Calculated properties

r2SCAN predicts that NaAgAs (sodium silver arsenide) (Imm2) has a ΔHf of -0.3 eV per atom.